DFT (PBEsol) gives Sn on Al's site in AlSb in F-43m (charge +1) an interatomic separation r(Sn-Sb) for the 4 Sb atoms closest to Sn of 2.81 Å and a k_stretch(Sn–Sb) for the 4 nearest Sb atoms of 5.4 eV/Å².